ordered Ba0.5Sr0.5Cu2O2 in I-4m2 by TM (remark: doubtful: it includes the strain energy of another functional's geometry) -> BaCu2O2–SrCu2O2 mixing energy (I41/amd endmembers as reference) 8.474 meV atom⁻¹